[RPBE on r²SCAN geometries] an extra Mo atom in amorphous W4N, relaxed from the largest voids, mean over sites (remark: not checked against measurements; a learned potential made the glass): dissolution energy relative to bulk Mo = 0.85 eV
[RPBE//rev-vdW-DF2] Al(C2H5)Br2 on Al-terminated γ-TiAl(110) (remark: the same calculation in rev-vdW-DF2 missed its lab check): adsorbate binding energy (negative = attractive) = -0.93 eV, formation energy (reference phases: Al(s), HBr(g), CH4(g), H2(g)) = -1.43 eV
[r²SCAN+rVV10] a free-standing (112) film of 8 cation layers cut from tetragonal (P42/nmc) ZrO2, indexed on a 3.6 × 3.6 × 5.2 Å cell, with 1 NH3 taken up on each face per 37 Å² cell (remark: not checked against measurements; it may have no barrier to the lower form; sensitive to the arrangement of H; only metastable; the k-mesh can miss a band edge): ionisation potential referenced to the higher of the two faces' vacuum levels = 6.14 eV, ionisation energy I measured to the lower of the slab's two vacuum levels = 6.01 eV, EA (higher-vacuum-level surface) = 2.59 eV, electron affinity of the surface with the lower vacuum level = 2.45 eV, theoretical band-gap energy (counting any surface states) = 3.55 eV
[HSE06 ΔSCF on r²SCAN+rVV10 geometries] OH-terminated amorphous SiO2 (4.1 OH nm⁻²), C atom (in a molecule with no bond to the surface; bonded to H, N and C; one of 2 alike) of intact adsorbed pyrrole, surface coverage 0.69 nm⁻² (remark: not checked against measurements; one small patch, and a learned potential made the glass; the surface is metastable, as it has a lower form): core-level C 1s binding-energy shift (relative to C bonded to H, N and C in gaseous pyrrole) = 0.08 eV
[PBEsol on r²SCAN geometries] Nb vacancy in amorphous NbN, mean across local environments, one per site (remark: not checked against measurements; a learned potential made the glass; sites were chosen for an easy hop of the host's atom): vacancy migration barrier via a neighboring Nb atom = 1.53 eV
[r²SCAN+rVV10] orthorhombic (Pca2_1) Hf0.5Zr0.5O2(111) ferroelectric capacitor with Ru(0001) electrodes at zero bias, 6 cation planes thick, ordered alloy, hcp Ru strained to fit the film, abrupt single-domain model, polarization counted from cubic fluorite, with 1/2 O removed and 1/2 N added for each outermost cation at its top interface (remark: not checked against measurements): Δ[(φn,top + φn,bottom)/2] between polarization states (up − down) = -0.15 eV, energy difference between polarization states (up minus down) = -0.25 J/m2, VTE at which both polarities are equally favorable in energy (first-order estimate) = 0.38 V
[r²SCAN] amorphous oxide of In and Ga in the atomic ratio 3:1, In atom (bonded to 5 O; 2.49 Å from the defect) at interstitial H (charge -1; as a hydroxyl; nearest metals In at 2.5 Å, In at 2.5 Å, In at 2.8 Å, In at 3.0 Å and In at 3.1 Å) (remark: such values missed their lab check, which had only other elements; a learned potential made the glass; it may ionize in a larger cell; metals trap two of the electrons, and in HSE06 such forms are almost never as stable as charge +1; includes a lasting rearrangement of the glass; the sign means little, as η is near 1): ¹¹⁵In NMR quadrupolar coupling parameter C_Q = 184 MHz, EFG asymmetry parameter η = 0.97
[rev-vdW-DF2] loss of one H atom from adsorbed C2H2 to the Al/Ni-terminated NiAl(110) surface, leaving CHC* and H* (remark: not checked against measurements): reaction energy relative to isolated adsorbed species, without coadsorbate interactions = 0.48 eV